Computed values

- an extra Mo atom in amorphous Ta3N5, charge 0, mean over cells: DD-PBE0 on r²SCAN geometries (remark: not checked against measurements; a learned potential made the glass; charge or spin leaves the guest in some cells; a saddle is unconfirmed) barrier to migrate 10 Å from its lowest site 3.72 eV
- additional Sr atom in phosphosilicate glass (PSG) containing one P atom for every eight Si atoms, defect charge +2, ensemble average over cells: HSE06 on r²SCAN geometries (remark: not checked against measurements; the glass is a bond-switching model) barrier to migrate 10 Å from its lowest site 1.92 eV
- an extra Sn atom in hydrogenated amorphous silicon carbonitride (SiCN:H) with 21% H, charge 0, mean over cells: HSE06 on r²SCAN geometries (remark: not checked against measurements; the glass is a bond-switching model; the guest binds to a flaw of the glass in some cells; a lower path may be missing; the glass settles at the lowest site, which raises the barrier) barrier to migrate 10 Å from its lowest site 3.40 eV
- an extra Na atom in amorphous Y2O3, charge +1, mean over cells: r²SCAN+rVV10 on r²SCAN geometries (remark: not checked against measurements; a learned potential made the glass; a lower path may be missing) barrier to migrate 10 Å from its lowest site 3.20 eV